According to transition-state theory on PBEsol with r2SCAN+rVV10's prefactor, a single Ru adatom on Ru(0001) with a 3:1 Ru:Mo mixed surface layer (remark: not checked against measurements; the added element's arrangement is assumed) has a jump rate per path along the easiest diffusion direction at 25 °C of 150 s⁻¹, a jump rate per path along the easiest diffusion direction at 100 °C of 19000 s⁻¹, a jump rate per path along the easiest diffusion direction at 250 °C of 4.6e+06 s⁻¹ and a jump rate per path along the easiest diffusion direction at 400 °C of 9.7e+07 s⁻¹.
At the transition-state theory on r2SCAN+rVV10 level, an isolated Ru adatom on Mo(110) with 25% Ag in the top layer (remark: not checked against measurements; the adatom is metastable, as it's lower once it enters or rearranges the surface; the added element's arrangement is assumed) shows a jump rate per path along the easiest diffusion direction at 25 °C of 1.7e-18 s⁻¹, a jump rate per path along the easiest diffusion direction at 100 °C of 2.1e-12 s⁻¹, a jump rate per path along the easiest diffusion direction at 250 °C of 1.8e-05 s⁻¹ and a jump rate per path along the easiest diffusion direction at 400 °C of 0.13 s⁻¹.
At the transition-state theory on PBEsol with r2SCAN+rVV10's prefactor level, a Ti monomer on Al(111) (remark: the same calculation in r2SCAN+rVV10 missed its lab check on barriers; only a scale, as the barrier is under 3 kT) shows a jump rate per path along the easiest diffusion direction at 400 °C of 2.7e+11 s⁻¹.
According to transition-state theory on RPBE with r2SCAN+rVV10's prefactor, an isolated Ru adatom on W(110) with 25% Mo in the top layer (remark: not checked against measurements; the added element's arrangement is assumed) has a jump rate per path along the easiest diffusion direction at 25 °C of 0.00040 s⁻¹, a jump rate per path along the easiest diffusion direction at 100 °C of 0.57 s⁻¹, a jump rate per path along the easiest diffusion direction at 250 °C of 2300 s⁻¹ and a jump rate per path along the easiest diffusion direction at 400 °C of 230000 s⁻¹.
At the transition-state theory on r2SCAN+rVV10 level, a single Mo adatom on one layer of pseudomorphic Pt on Ir(111) (remark: not checked against measurements; functionals disagree on its spin; the added element's arrangement is assumed) shows a jump rate per path along the easiest diffusion direction at 25 °C of 4.4e+09 s⁻¹, a jump rate per path along the easiest diffusion direction at 100 °C of 1.5e+10 s⁻¹ and a jump rate per path along the easiest diffusion direction at 250 °C of 6.1e+10 s⁻¹.
According to transition-state theory on r2SCAN+rVV10, an isolated Ru adatom on Cu(100) with 25% Ir in the top layer (remark: not checked against measurements; the adatom is metastable, as it's lower once it enters or rearranges the surface; the added element's arrangement is assumed) has a jump rate per path along the easiest diffusion direction at 25 °C of 2.5e-05 s⁻¹, a jump rate per path along the easiest diffusion direction at 100 °C of 0.071 s⁻¹, a jump rate per path along the easiest diffusion direction at 250 °C of 630 s⁻¹ and a jump rate per path along the easiest diffusion direction at 400 °C of 96000 s⁻¹.
According to transition-state theory on r2SCAN+rVV10 with RPBE's prefactor, a single Co adatom on Co(0001) with 3% in-plane biaxial tension (remark: not checked against measurements; only a scale, as the barrier is under 3 kT) has a jump rate per path along the easiest diffusion direction at 25 °C of 3.1e+11 s⁻¹, a jump rate per path along the easiest diffusion direction at 100 °C of 4.8e+11 s⁻¹, a jump rate per path along the easiest diffusion direction at 250 °C of 7.9e+11 s⁻¹ and a jump rate per path along the easiest diffusion direction at 400 °C of 1e+12 s⁻¹.
According to transition-state theory on RPBE with PBEsol's prefactor, a single Ru adatom on two layers of pseudomorphic Ru on Rh(111) (remark: not checked against measurements; the added element's arrangement is assumed) has a jump rate per path along the easiest diffusion direction at 25 °C of 1100 s⁻¹, a jump rate per path along the easiest diffusion direction at 100 °C of 90000 s⁻¹, a jump rate per path along the easiest diffusion direction at 250 °C of 1.3e+07 s⁻¹ and a jump rate per path along the easiest diffusion direction at 400 °C of 2.1e+08 s⁻¹.
According to transition-state theory on r2SCAN+rVV10, Mo/Ta(110) (single adatom, 3% biaxial tensile strain) (remark: not checked against measurements; the program warned about an electronic state) has a jump rate per path along the easiest diffusion direction at 25 °C of 0.74 s⁻¹, a jump rate per path along the easiest diffusion direction at 100 °C of 270 s⁻¹, a jump rate per path along the easiest diffusion direction at 250 °C of 220000 s⁻¹ and a jump rate per path along the easiest diffusion direction at 400 °C of 9.2e+06 s⁻¹.
According to transition-state theory on rev-vdW-DF2, a single Cu adatom on TiN(111), with a full layer of NH in the places of the next N (remark: the same calculation in r2SCAN+rVV10 missed its lab check on barriers; an idealized termination; the prefactor is assumed, and may be tenfold off) has a jump rate per path along the easiest diffusion direction at 25 °C of 120 s⁻¹, a jump rate per path along the easiest diffusion direction at 100 °C of 21000 s⁻¹, a jump rate per path along the easiest diffusion direction at 250 °C of 8.5e+06 s⁻¹ and a jump rate per path along the easiest diffusion direction at 400 °C of 2.5e+08 s⁻¹.